Calculated properties

adsorbate-free rutile-type SnO2(110), ordered monolayer of the thiol C7H8S (R-SH → RS* + H*, R = benzyl, H* on a surface anion), molecules packed at 2.33 per nm², 1 to a cell; rev-vdW-DF2 (remark: not checked against measurements; sensitive to the slab's thickness); reaction energy per molecule (from the uncoated surface and the gas, negative if favourable): -2.23 eV; reaction energy per area (from the uncoated surface and the gas, negative if favourable): -5.2 eV/nm²
orthorhombic titanium disilicide (TiSi2) in Cmcm, Cl trapped at a vacancy of Si, lowest-energy Si site, Cl coordinated by 4 Ti and 8 Si, vacancy formation energy included, Cl referenced to Cl2 gas and Si to the pure element; PBEsol on rescaled r2SCAN geometries (remark: not checked against measurements); solution energy (without zero-point energy): 2.26 eV; solution energy (with zero-point energy from r2SCAN): 2.28 eV
reaction Ru(acac)2(CO)2* + O* → Ru(CH3C(O)CHC(CH2)O)(acac)(CO)2* + OH* on Ru(0001) precovered with 5.0 O per nm², 1.59 nm² cell, acac: acetylacetonate; harmonic transition-state theory on r2SCAN+rVV10//rev-vdW-DF2 (remark: the same calculation in rev-vdW-DF2 missed its lab check on clean surfaces' barriers; may be too fast, as any rise to the separated fragments isn't counted); log10 of the forward rate constant in s⁻¹ (200 °C, per site at unit coverages): 2.4; log10 of the forward rate constant in s⁻¹ (300 °C, per site at unit coverages): 4.3; log10 of the forward rate constant in s⁻¹ (400 °C, per site at unit coverages): 5.6
amorphous In-Ga-Zn oxide (In:Ga:Zn = 1:4:1), O atom (neighbours Ga at 1.86 Å (which has 5 O), Ga at 1.87 Å (5 O), Ga at 1.94 Å (5 O); 2.64 Å from the defect) at an O vacancy (charge 0; the missing O was bonded to 1 In, 1 Ga and 1 Zn; nearest metals In at 2.3 Å, Zn at 2.3 Å, Ga at 2.6 Å, Ga at 2.6 Å and Zn at 3.2 Å), 1 eV broadening, energy scale calibrated to ZnO's measured peak; r2SCAN with half a core hole (remark: not checked against measurements; a learned potential made the glass; it may ionize in a larger cell; includes a lasting rearrangement of the glass); peak cross-section of the O K-edge absorption (1st of 3 peaks): 1.17 Mb; peak cross-section of the O K-edge absorption (2nd of 3 peaks): 0.64 Mb; peak cross-section of the O K-edge absorption (3rd of 3 peaks): 1.29 Mb
bare β-Si3N4(10-10), etch step *NH + HCl(g) → Cl (on 1 Si) + *NH-H (HCl splitting its H-Cl bond; once the site has reacted with 1 HCl), 1.32 nm² cell; r2SCAN+rVV10; highest occupied level of the slab (before the step, relative to vacuum): -5.24 eV; lowest unoccupied level of the slab (before the step, relative to vacuum): -3.17 eV
cerium-doped In2O3 (Ia-3) containing 9.5×10²⁰ cm⁻³ of substitutional Ce_In (3.12% of that sublattice), neutral dopant in a periodic supercell, site coordinated by 6 O, undoped r2SCAN lattice parameters, site symmetry 2, without SOC; LAK on r2SCAN geometries (remark: not checked against measurements; another form is close in energy, and other methods may prefer it; dopant states pin the Fermi level, so the carrier count is an estimate); dopant scattering potential for electrons (rms matrix element times cell volume, between states 0.62 Å⁻¹ apart and 1.21 eV from the band edge): 51 eV Å³
cubic AlGa3P4 in P-43m, Au_Ga center, alloy with ordered site occupancies; DD-RSH-CAM; distance from the Au atom to its nearest neighbour, P (charge 0): 2.38 Å; displacement of the Au atom from the lattice site (charge 0): 0.16 Å; distance from the Au atom to its nearest neighbour, P (charge -2): 2.41 Å; displacement of the Au atom from the lattice site (charge -2): 0.01 Å
clean Si(111)-2×2 with adatoms, reaction Ga(C2H5)3(g) → Ga(C2H5)2* + C2H5* (dissociative adsorption; Ga(C2H5)2 goes to the Si rest atom and C2H5 to the Si adatom) at an adatom and the nearest rest atom (bare Si and bare Si), 1.54 nm² cell; rev-vdW-DF2//r2SCAN+rVV10 (remark: not checked against measurements); adsorption energy before reaction (negative if bound): -1.32 eV; reaction energy (from the separated reactants to the product): -2.58 eV
V_O + F near the Al2O3/Ge(001) interface, 0.4 Å into amorphous Al2O3 from interface 1, the upper Ge(001) face against Al2O3; HSE06 hybrid DFT (remark: one site in one model; this method missed its lab check); isotropic Ge-73 hyperfine coupling of the atom with the most spin (charge state 0): -352.4 MHz
reaction AlH3(N(CH3)3)* → AlH3* + N(CH3)3* on Al/Cu-terminated η2-CuAl(001) (axes b < c < a); rev-vdW-DF2 (remark: the saddle has no imaginary mode on a rigid slab); Al-N distance in the transition state (breaking bond): 3.40 Å; net Bader charge on the adsorbate in the transition state: -0.52 e; zero-point correction to the forward barrier: -0.13 eV
(010)-oriented freestanding β-Ga2O3 (C2/m) film 7 cation layers thick, bare slab, Miller indices for a 12.2 × 3.0 × 5.8 Å cell; r2SCAN+rVV10 (remark: not checked against measurements; the k-mesh can miss a band edge); ionisation energy (mean of both faces): 7.36 eV; electron affinity (mean of both faces): 5.34 eV; computed band gap (counting any surface states): 2.0 eV
amorphous-phase WO3, reaction W-O + H2S → W-SH + H-O of one molecule with one W-O bond, at one 1.7 Å bond picked for a low product, with the attacked W bonded to 4 O, and the leaving O to 1 W, at the transition state; r2SCAN+rVV10 (remark: a learned potential made the glass; its cells are open ones, with large voids; the attacked bond doesn't fully break); Bader charge of the attacked W: 2.88 e; Bader charge of the leaving O: -0.93 e; Bader charge of the molecule's S: -0.29 e; Bader charge of the transferred H: 0.44 e
amorphous ternary oxide containing gallium and zinc in a mole ratio of 1 to 2, O atom (bonded to 1 Ga and 3 Zn; 3.86 Å from the defect) at interstitial H (charge +1; as a hydroxyl; nearest metals Zn at 2.5 Å, Ga at 2.5 Å, Zn at 2.6 Å, Zn at 2.9 Å and Zn at 3.1 Å); r2SCAN meta-GGA (remark: such values missed their lab check; a learned potential made the glass); quadrupole coupling C_Q of ¹⁷O: -2.76 MHz; field-gradient asymmetry η: 0.30
(111) face of bare aluminum, ordered monolayer of the thiol C12H23F3S (R-SH → RS* + ½ H2, R = 12,12,12-trifluorododecyl); BEEF-vdW on rev-vdW-DF2 geometries (remark: this kind of calculation missed its lab check); packing density with the lowest energy per molecule (out of 3.63, 4.15 and 4.84): 3.63 molecules/nm²
monoclinic HfO2 in P21/c, Nb on Hf's site next to a vacancy of O, charge -3, spin 1, on the O site with 3 Hf at a mean 2.08 Å, about C1 symmetry; PBEsol on HSE06 geometries (remark: the ground state is unsure); net spin on all the Hf atoms: 0.37 electrons; net spin on all the Nb atoms: 1.24 electrons; net spin on all the O atoms: 0.39 electrons
alpha-Al2O3 in R-3c, Ga on Al's site next to La on Al's site, in its lowest form at each charge; DD-r2SCAN (remark: not checked against measurements); relaxation volume (charge -2, Fermi level at the valence band top): 31.8 Å³; relaxation volume (charge -2, Fermi level at the conduction band bottom): 15.7 Å³; slope of the formation energy with tensile biaxial strain in the (001) plane (charge -2, Fermi level at the valence band top): -1332 meV/%; slope of the formation energy with tensile strain under uniaxial stress along [100] (charge -2, Fermi level at the valence band top, minimum over orientations): -535 meV/%; slope of the formation energy with tensile strain under uniaxial stress along [100] (charge -2, Fermi level at the valence band top, maximum over orientations): -393 meV/%
Si_C substitutional defect near the SiO2-on-4H-SiC polar-face interfaces (model 3), 3.8 Å from the SiO2/4H-SiC(0001) interface (Si face, interface 1), on the SiC side, site bonded to 4 Si; HSE06 hybrid DFT (remark: one site in one model; this method missed its lab check); effective correlation energy U (charge +1): 0.61 eV
hydroxylated α-cristobalite SiO2(101) with 4.9 single silanols per nm², reaction O-Sb(OEt)2* + H → O-Sb(OEt)(OCHMe)* + H2 (hydrogen abstraction by a radical; following O-H* + Sb(OEt)3 → O-Sb(OEt)2* + EtOH; the grafted Sb is bonded to one O of the surface), slab model with a 1.63 nm² lateral cell; transition-state theory on HSE06-D3(BJ)//r2SCAN+rVV10 (remark: not checked against measurements); log10 of the rate of crossing the barrier in s⁻¹ (from the gas at 1 Torr, per free site, 100 °C): 5.0; log10 of the rate of crossing the barrier in s⁻¹ (from the gas at 1 Torr, per free site, 200 °C): 5.1; log10 of the rate of crossing the barrier in s⁻¹ (from the gas at 1 Torr, per free site, 300 °C): 5.1; log10 of the rate of crossing the barrier in s⁻¹ (from the gas at 1 Torr, per free site, 400 °C): 5.2
polar Pca2₁ phase of ZrO2 with 6.25 cat.% Ca and 12.5 cat.% Ta, zero stress, one Zr26Ta4Ca2O64 special quasirandom structure (SQS); r2SCAN+rVV10; effective coordination number of Ta: 6.4; mean bond length of Ta: 2.040 Å; effective coordination number of Zr: 6.6; mean bond length of Zr: 2.142 Å; effective coordination number of Ca: 6.8; mean bond length of Ca: 2.301 Å
a-InGaZnO4 model prepared by cooling at 270 K/ps, In atom (neighbours O at 2.07, 2.12, 2.17, 2.18 and 2.20 Å; nearest metal In at 3.29 Å; 6.44 Å from the defect) at an O vacancy holding one H (charge 0; as H on metal; the missing O was bonded to 2 In and 1 Zn; nearest metals In at 2.0 Å, Zn at 2.1 Å, In at 2.6 Å, Ga at 3.2 Å and Ga at 3.3 Å); LAK on r2SCAN geometries (remark: not checked against measurements; a learned potential made the glass; it may ionize in a larger cell; the isotropic part lacks core polarization; this form is never the stable one in HSE06); isotropic ¹¹⁵In hyperfine coupling: 214 MHz; principal ¹¹⁵In hyperfine value (smallest in size): 211 MHz; principal ¹¹⁵In hyperfine value (middle in size): 211 MHz; principal ¹¹⁵In hyperfine value (largest in size): 219 MHz
O vacancy near the interface of amorphous Al2O3 on monolayer MoS2, 3.7 Å into the amorphous Al2O3 from interface 1, total charge +1, reaction: H in the O vacancy → the vacancy + H on a nearby anion; r2SCAN+rVV10 + harmonic transition-state theory (remark: one path at one site in one model; only H's modes are counted; no tunnelling; not checked against measurements); kinetic isotope effect on the forward rate, hydrogen over deuterium (at 125 °C): 1.6; kinetic isotope effect on the forward rate, hydrogen over deuterium (at 400 °C): 1.5; kinetic isotope effect on the reverse rate, hydrogen over deuterium (at 125 °C): 4.3; kinetic isotope effect on the reverse rate, hydrogen over deuterium (at 400 °C): 2.5
wurtzite gallium mononitride in P63mc, V_Ga–O_N complex, overall spin moment 2 μB when the defect charge is 0, 1 μB when it is -1; r2SCAN meta-GGA (remark: the spin is unsure; such values missed their lab check); relaxation energy (charge 0, from the geometry of charge -1): 0.36 eV; Huang Rhys factor (charge 0, from the geometry of charge -1): 9.0; effective phonon energy (charge 0, along the 0/-1 configuration coordinate): 30 meV; relaxation energy (charge -1, from the geometry of charge 0): 0.37 eV; Huang Rhys factor (charge -1, from the geometry of charge 0): 7.9; effective phonon energy (charge -1, along the 0/-1 configuration coordinate): 35 meV
Ru at the Σ3 (112)[1-10] coherent twin boundary in bcc W, substituted for W, areal solute concentration 1.36 atoms/nm²; LAK + Landauer transport (remark: the same calculation in r2SCAN missed its lab check on pure metals' clean boundaries; the functionals differ widely on the added resistance; may not be converged); specific resistance added to the clean boundary's: 0.040 fΩ m²; specific resistance: 1.15 fΩ m²; mean electron reflection probability: 45.7 %; Landauer conductance per area: 0.3974 ×10¹⁵ S/m²
AlAs in F-43m, in uniaxial strain normal to (100), lateral lattice held; r2SCAN meta-GGA; volume change (at 36% tensile strain): 36.0 %; volume change (at 39% tensile strain): 39.0 %; volume change (at 42% tensile strain): 42.0 %; volume change (at 45% tensile strain): 45.0 %